Computed values

Task: estimate the rev-vdW-DF2 result for H$_2$O$_2$* dissociation to OOH* + H* on CH$_2$CHCH$_2$/Ir(111) with 2.9 CH$_2$CHCH$_2$ species/nm² (surface cell area 1.03 nm²) (remark: not checked against measurements; an adsorbed state may be short-lived).
Answer: ΔE$_{rxn}$ (species adsorbed separately) -0.23 eV

Task: estimate the LAK on r²SCAN geometries result for an O atom (bonded to 3 In and 1 Zn; 2.62 Å from the defect) at an O vacancy holding two H (charge +2; as one H on metal and a hydroxyl; the missing O was bonded to 4 In; nearest metals In at 1.9 Å, In at 2.0 Å, In at 2.4 Å, In at 2.6 Å and In at 3.3 Å) in amorphous InZnO_x (In/Zn = 2/1) (remark: such values missed their lab check; a learned potential made the glass; includes a lasting rearrangement of the glass).
Answer: ¹⁷O C_Q 4.76 MHz

Q: What does PBEsol ΔSCF on HSE06 geometries give for a Ga atom (bonded to 1 F at 1.92 Å and 3 As at 2.43 to 2.57 Å; bonded to the added F; 1.4 Å into the In0.5Ga0.5As from the interface) at an As dangling bond (backed by two Ga and one In) with added F (charge -2; 1.7 Å into the In0.5Ga0.5As from the interface) in a stack of In$_{0.5}$Ga$_{0.5}$As(110)–Al$_2$O$_3$ interface structure (remark: atoms' shifts narrowly missed their lab check; one small model of the interface; the alloy is an ordered stand-in; the passivant doesn't stay bonded at the defect; the defect has rebonded away from its first site)?
A: The Ga 2p CLS vs. the mean BE in the defect-free In$_{0.5}$Ga$_{0.5}$As interior is -0.37 eV, the initial-state part of ΔE$_B$(Ga 2p) w.r.t. the mean E$_B$ of interior sites in In$_{0.5}$Ga$_{0.5}$As with the defect absent is -0.74 eV and the ΔE$_B$(Ga 2p), final-state component, referred to the average line inside the In$_{0.5}$Ga$_{0.5}$As in the defect-free structure is 0.37 eV.

Q: What does transition-state theory with Eckart tunneling on PW6B95-D3(BJ)//ωB97X-D3(BJ) give for the gas-phase protolysis TaH2Br3 + H2 → TaH3Br2 + HBr (remark: the same calculation in ωB97M-V missed its lab check on rates)?
A: The decadic logarithm of the reaction rate constant in cm³ per molecule per second at 100 °C in the high-pressure limit is -31.3, the decadic logarithm of the reaction rate constant in cm³ per molecule per second at 200 °C in the high-pressure limit is -27.0, the decadic logarithm of the reaction rate constant in cm³ per molecule per second at 300 °C in the high-pressure limit is -24.3 and the decadic logarithm of the reaction rate constant in cm³ per molecule per second at 400 °C in the high-pressure limit is -22.3.

Q: What does r²SCAN+rVV10 give for a single Hf adatom on Os(0001) (remark: this method missed its lab check on metal adatoms)?
A: The atomic adsorption energy with respect to the isolated atom (negative means binding) is -7.702 eV.

Task: estimate the r²SCAN+rVV10 result for the band of the Ge-H stretch of GeH3 bonded to Si (4 modes per cell) at the reacting site after the step Ge2H6(g) → GeH3* + GeH3* (at two top atoms that face each other across a trough (bare Si and bare Si)) on Si(110) surface with all other sites capped by H (cell area 1.3 nm²) (remark: the product may have lower forms).
Answer: mean bond distance of the stretching bonds 1.529 Å and bond-parallel Cartesian force constant k$_∥$ between the two bonded atoms 15.7 eV/Å²

Q: What does ωB97M-V//ωB97X-D3(BJ) give for the gas-phase dissociative electron attachment e⁻ + AsMe2(tBu) → AsMe(tBu)⁻ + CH3 (remark: not checked against measurements)?
A: The 0 K thermochemical limit for the reaction is 1.92 eV.

Task: estimate the transition-state theory on HSE06-D3(BJ)//r²SCAN+rVV10 with a ωB97M-V cluster correction result for the reaction SnCl2(g) → SnCl2* (addition to dangling bonds; the Sn atom bridges the two sites) at the two atoms of one dimer (bare Ge and bare Ge) on otherwise H-covered Ge(001)-2×1 (2.56 nm² cell) (remark: r2SCAN+rVV10 missed its lab check on barriers; a barrierless path may exist; a lower path may exist).
Answer: log k (base 10, s⁻¹) referenced to the adsorbed state, T = 300 °C 3.6, log k (base 10, s⁻¹) referenced to the adsorbed state, T = 400 °C 5.0 and log k (base 10, s⁻¹) referenced to the adsorbed state, T = 500 °C 6.1

Task: estimate the DD-PBE0 on HSE06 geometries result for the (Zr$_\text{Si}$–Cu$_\text{i}$) defect complex in low quartz (silicon(IV) oxide) (charge state 0, total spin 1/2, approximate point group C1) (remark: this charge is never the stable one).
Answer: net unpaired spin on all copper atoms combined 0.42 electrons, net unpaired spin on all oxygen atoms combined 0.32 electrons, net unpaired spin on all silicon atoms combined 0.01 electrons and net unpaired spin on all zirconium atoms combined 0.25 electrons

Q: What does ωB97M-V/SMD//B3LYP-D4 give for the third TS in the aqueous-phase cleavage of the Si-Ge bond of Si(GeH$_3$)$_2$(OH)-GeH$_3$ (a cluster model of SiGe) by OH⁻ anion with N(CH$_3$)$_4$⁺ cation (3 further explicit waters, etchant at 1 mol/L, its parts already together, associative path; at this point: H transfer)?
A: The net atomic charge of the silicon centre from intrinsic atomic orbitals is 1.15 e and the IAO charge on the leaving Ge is -0.10 e.

Task: estimate the rev-vdW-DF2 result for an ordered monolayer of the carboxylic acid C9H18O2 (R-COOH → RCOO* + ½ H2, R = octyl) on pristine NiAl(110) (remark: not checked against measurements; a small difference, which magnifies errors).
Answer: incremental reaction energy per added molecule (3.46 → 4.33 nm⁻², negative if exothermic) -2.3 eV

Q: What does rev-vdW-DF2 give for a bilayer of WSiGeN4 (N-Si-N-W-N-Ge-N from the bottom) in AbBcBbA AcCbCcA stacking (site order: bottom to top, uppercase = anion) (remark: not checked against measurements)?
A: The energy of this stacking minus that of AbBcBbA BaAcAaB stacking is 78.30 meV per unit cell, the interlayer distance between facing atomic planes is 3.453 Å and the electrostatic potential of the top vacuum region relative to the bottom one is -992.6 mV.

Q: What does r²SCAN+rVV10 on rev-vdW-DF2 geometries give for an ordered monolayer of the phosphonic acid C11H25O3P (R-PO(OH)2 → RPO3H* + H*, R = undecyl, H* on a surface anion) on bare GaN(10-10) (remark: this kind of calculation missed its lab check; at one density or more, protons moved, so the layer isn't quite the equation's product)?
A: The packing density with the lowest energy per molecule among 2.43, 3.04 and 4.06 is 3.04 molecules/nm².

Task: estimate the r²SCAN on HSE06 geometries result for a Mn$_\text{Si}$ center in zinc-blende SiGe (an ordered alloy, charge -2, spin 5/2, about Td symmetry, nucleus: Mn with 4 Ge at 2.46 Å, part of the defect and with the most spin) (remark: transition-metal guests' couplings missed their lab check; a mean over unlike nuclei or directions; the orbital term is left out, and may be large).
Answer: isotropic part of the manganese-55 hyperfine interaction 0.28 MHz and axial hyperfine constant b(⁵⁵Mn) (A∥ = A$_{iso}$ + 2b) 0.00 MHz

Q: What does r²SCAN+rVV10//rev-vdW-DF2 give for the reaction Rh(C2H4)2(acac)* → Rh(C2H4)(acac)* + C2H4* on Rh(111) precovered with 11.4 Al per nm² (1.57 nm² cell, acac: acetylacetonate) (remark: the same calculation in rev-vdW-DF2 missed its lab check on clean surfaces' barriers; the layer has a lower arrangement that the search missed; the barrier may be far too high, as the path may not begin at the reactant's lowest pose; the surface itself rearranges; the energy of spin polarization is rev-vdW-DF2's; the search may have missed a lower arrangement of the layer; the slab's lower magnetic state isn't used)?
A: The apparent activation energy relative to the gas-phase reactant is -4.07 eV.

Q: What does DFT-HSE06 give for the (La$_\text{Hf}$–La$_\text{Hf}$) defect complex in hafnium(IV) oxide (Pca2$_1$) (charge -1, spin 1/2, about C1 symmetry, nucleus: La with 8 O at 2.21 to 3.02 Å, part of the defect, 4.72 Å from the atom with the most spin) (remark: this charge is never the stable one; the defect's images may have set the spin's place; the electron may be partly the host's own; the isotropic part lacks core polarization)?
A: The ¹³⁹La A-tensor principal component (smallest in magnitude) is 12.0 MHz, the intermediate-magnitude principal value of the ¹³⁹La hyperfine tensor is 12.2 MHz and the eigenvalue of the ¹³⁹La hyperfine interaction tensor with the largest absolute value is 60.1 MHz.

Task: estimate the DFT-r2SCAN result for diffusive transport of tantalum in the bulk of ruthenium (remark: this method missed its lab check).
Answer: substitutional Ta energy relative to the most stable Ta site there 0.00 eV and relative energy of the substitutional Ta–vacancy pair on Ru sites, referenced to the most stable Ta state there 2.72 eV

Q: What does r²SCAN ΔSCF on r²SCAN+rVV10 geometries give for a surface O atom (bonded to Ga, and to Hf of the adsorbate; 0.8 Å above the adsorbate-free surface's top heavy atom) beside the adsorbed product of the step Hf(NMe2)4 → Hf(NMe2)3* + NMe2* on bare β-Ga$_2$O$_3$ (010) surface (θ = 0.73 nm⁻²) (remark: its lab check passed, but had no case like this; the surface is metastable, as it has a lower form; the product may have lower forms)?
A: The E$_B$(O 1s) (adsorbate-free surface E$_{vac}$ = 0, calibrated to one experimental line) is 536.57 eV, the O 1s chemical shift referenced to the substrate's own O 1s line is 0.23 eV, the O 1s core-level shift excluding final-state screening, relative to the same line of the substrate is 0.41 eV and the final-state (screening) contribution to the O 1s binding energy shift from the substrate line is -0.18 eV.

Q: What does DFT (LDA) give for ZrO$_2$:(Ba,Nb) in the polar Pca2₁ phase, on 3.12% and 6.25% of cation sites respectively (cell relaxed to zero stress, single Zr$_{29}$Nb$_2$BaO$_{64}$ SQS, all units switched together through Pbcm, oxygen penetrating the cation planes) (remark: not checked against measurements)?
A: The polarization reversal barrier is 113.1 meV per formula unit, the reaction energy of polarization switching, E$_{final}$ − E$_{initial}$, without dopant rearrangement is -0.1 meV per formula unit and the P$_s$ = ΔP/2 along the c axis is 65.3 μC/cm2.

Task: estimate the DFT-r2SCAN result for vacancy-mediated migration of Sn in niobium(III) nitride (P$\bar{6}$m2) (Nb-site substitutional–vacancy pair, vacancy also on the Nb site) (remark: this method missed its lab check).
Answer: diffusion activation energy at constant vacancy concentration 2.87 eV

Q: What does DFT-HSE06 give for an O vacancy with one H 3.2 Å away (charge 0; as H on metal; the missing O was bonded to 4 In; the metals nearest to the vacant site are In at 1.9 Å, In at 2.0 Å, In at 2.4 Å, In at 3.8 Å and In at 3.8 Å) in amorphous In-Ga oxide (In:Ga = 3:1) (remark: not checked against measurements; a learned potential made the glass; it may ionize in a larger cell)?
A: The energy measured from the midpoint of the two neighbouring charge states' energies (never thermodynamically stable if positive) is 1.27 eV.

Task: estimate the HSE06-D3(BJ) on r²SCAN+rVV10 geometries result for a bilayer of SnSSe (Se-Sn-S from the bottom) on SnSe2 in AbC CbA stacking (sites lettered from the bottom, anions in capitals, strained to a common lattice) (remark: not checked against measurements).
Answer: electrostatic potential of the top vacuum region relative to the bottom one -312.2 mV

Task: estimate the DFT-HSE06 result for the (Zr$_\text{In}$–O$_\text{i}$) defect complex in c-diindium trioxide (lowest formation energy configuration for each q) (remark: not checked against measurements).
Answer: change in defect formation energy at -1.5% volumetric strain under hydrostatic deformation, charge state -1, Fermi level at the VBM 116 meV, change in defect formation energy at +1.5% volumetric strain under hydrostatic deformation, charge state -1, Fermi level at the VBM -114 meV, formation energy relative to the unstrained crystal at -2% biaxial strain in the (001) plane, most stable orientation, defect charge -1, Fermi energy at the valence band edge 144 meV, formation energy relative to the unstrained crystal at +2% biaxial strain in the (001) plane, most stable orientation, defect charge -1, Fermi energy at the valence band edge -175 meV, ΔE$_{form}$ (-1% strain, uniaxial stress ∥ [110], q = -1, E$_F$ at VBM, most stable orientation) -6 meV and ΔE$_{form}$ (+1% strain, uniaxial stress ∥ [110], q = -1, E$_F$ at VBM, most stable orientation) -56 meV

Q: What does rev-vdW-DF2//r²SCAN+rVV10 give for the reaction Ti(NMe2)3* → Ti(NMe2)2* + NMe2* (further dissociation; following Ti(NMe2)4 → Ti(NMe2)3* + NMe2*; the grafted Ti is bonded to three Al of the surface) on Al(111) clean surface (1.10 nm² surface cell) (remark: not checked against measurements; a structure isn't fully relaxed)?
A: The energy of the products relative to the reactants is 0.70 eV.